Computed values

Al1 In1 Mo2 O8 (P-3m1) by PBEsol => single-crystal elastic constant C33 37.27 GPa, single-crystal elastic constant C44 19.37 GPa, Poisson's ratio (Voigt–Reuss–Hill average) 0.260, polycrystalline longitudinal elastic wave velocity vl 4.447 km/s, polycrystalline transverse sound velocity 2.531 km/s, Debye temperature ΘD from the average sound velocity 332.1 K
Sc2IrNi3 (R-3m) by HSE06 => single-crystal elastic constant C33 267.0 GPa, single-crystal elastic constant C44 58.61 GPa, Poisson's ratio (Voigt–Reuss–Hill average) 0.345, polycrystalline longitudinal elastic wave velocity vl 5.305 km/s, polycrystalline transverse sound velocity 2.583 km/s, Debye temperature ΘD from the average sound velocity 356.9 K
Nb2VC3 (P-3m1) by PBEsol => single-crystal elastic constant C33 533.6 GPa, single-crystal elastic constant C44 242.3 GPa, Drude ħω_p (rms average over x, y and z) 5.608 eV, in-plane Drude plasma frequency 5.616 eV, Drude ħω_p (c-axis component) 5.591 eV, bulk resistivity × MFP, directional mean 8.657 10⁻¹⁶ Ω m²
Cd2 Ni3 Si1 (R-3m) by PBEsol => single-crystal elastic constant C33 313.1 GPa, single-crystal elastic constant C44 66.73 GPa, Poisson's ratio (Voigt–Reuss–Hill average) 0.306, polycrystalline longitudinal elastic wave velocity vl 5.315 km/s, polycrystalline transverse sound velocity 2.810 km/s, Debye temperature ΘD from the average sound velocity 394.3 K
LaYGa2Al2 (P-3m1) by PBEsol => single-crystal elastic constant C33 71.97 GPa, single-crystal elastic constant C44 60.08 GPa, Drude ħω_p (rms average over x, y and z) 3.834 eV, in-plane Drude plasma frequency 4.244 eV, Drude ħω_p (c-axis component) 2.844 eV, bulk resistivity × MFP, directional mean 17.30 10⁻¹⁶ Ω m²
K2 Mg2 P1 Sb1 (P4mm) by PBEsol => single-crystal elastic constant C33 42.66 GPa, single-crystal elastic constant C44 13.41 GPa, Poisson's ratio (Voigt–Reuss–Hill average) 0.231, polycrystalline longitudinal elastic wave velocity vl 4.331 km/s, polycrystalline transverse sound velocity 2.562 km/s, Debye temperature ΘD from the average sound velocity 279.5 K
Ge7 Pb1 (P3m1) by PBEsol => single-crystal elastic constant C33 112.8 GPa, single-crystal elastic constant C44 26.90 GPa, Poisson's ratio (Voigt–Reuss–Hill average) 0.280, polycrystalline longitudinal elastic wave velocity vl 4.050 km/s, polycrystalline transverse sound velocity 2.238 km/s, Debye temperature ΘD from the average sound velocity 254.4 K
Hf3 Pd1 Ru2 (P4/mmm) by PBEsol => single-crystal elastic constant C33 230.5 GPa, single-crystal elastic constant C44 73.95 GPa, Drude ħω_p (rms average over x, y and z) 4.771 eV, in-plane Drude plasma frequency 4.489 eV, Drude ħω_p (c-axis component) 5.290 eV, bulk resistivity × MFP, directional mean 11.13 10⁻¹⁶ Ω m²
S6 Sn1 Ta1 Zr1 (P3m1) by rVV10 => single-crystal elastic constant C33 43.48 GPa, single-crystal elastic constant C44 10.87 GPa, Poisson's ratio (Voigt–Reuss–Hill average) 0.249
Al1 Mg1 Pb2 Y1 (P3m1) by LDA => single-crystal elastic constant C33 90.82 GPa, single-crystal elastic constant C44 31.12 GPa, Poisson's ratio (Voigt–Reuss–Hill average) 0.289, polycrystalline longitudinal elastic wave velocity vl 3.641 km/s, polycrystalline transverse sound velocity 1.982 km/s, Debye temperature ΘD from the average sound velocity 221.9 K
Cd1 K2 P2 Zn1 (P-6m2) by PBEsol => single-crystal elastic constant C33 40.25 GPa, single-crystal elastic constant C44 15.91 GPa, Poisson's ratio (Voigt–Reuss–Hill average) 0.230, polycrystalline longitudinal elastic wave velocity vl 4.473 km/s, polycrystalline transverse sound velocity 2.648 km/s, Debye temperature ΘD from the average sound velocity 296.1 K
Ta2NbSiC4 (P3m1) by HSE06 => single-crystal elastic constant C33 391.1 GPa, single-crystal elastic constant C44 61.26 GPa, Poisson's ratio (Voigt–Reuss–Hill average) 0.328, polycrystalline longitudinal elastic wave velocity vl 6.295 km/s, polycrystalline transverse sound velocity 3.187 km/s, Debye temperature ΘD from the average sound velocity 451.6 K
P2 Sc1 Ti2 Zr1 (I4mm) by HSE06 => single-crystal elastic constant C33 296.6 GPa, single-crystal elastic constant C44 105.7 GPa, Poisson's ratio (Voigt–Reuss–Hill average) 0.238, polycrystalline longitudinal elastic wave velocity vl 7.373 km/s, polycrystalline transverse sound velocity 4.322 km/s, Debye temperature ΘD from the average sound velocity 562.1 K
C1 N5 Ta5 V1 (P3m1) by PBEsol => single-crystal elastic constant C33 856.6 GPa, single-crystal elastic constant C44 222.3 GPa, Poisson's ratio (Voigt–Reuss–Hill average) 0.222, polycrystalline longitudinal elastic wave velocity vl 6.909 km/s, polycrystalline transverse sound velocity 4.131 km/s, Debye temperature ΘD from the average sound velocity 623.6 K
Ba1 P2 Pd2 (I4/mmm) by PBEsol => single-crystal elastic constant C33 75.86 GPa, single-crystal elastic constant C44 35.83 GPa, Drude ħω_p (rms average over x, y and z) 4.681 eV, in-plane Drude plasma frequency 5.248 eV, Drude ħω_p (c-axis component) 3.263 eV, bulk resistivity × MFP, directional mean 12.00 10⁻¹⁶ Ω m²
Ag1 Cl1 O2 Sr2 (R-3m) by PBEsol => single-crystal elastic constant C33 86.70 GPa, single-crystal elastic constant C44 15.01 GPa, Poisson's ratio (Voigt–Reuss–Hill average) 0.349, polycrystalline longitudinal elastic wave velocity vl 4.221 km/s, polycrystalline transverse sound velocity 2.033 km/s, Debye temperature ΘD from the average sound velocity 243.9 K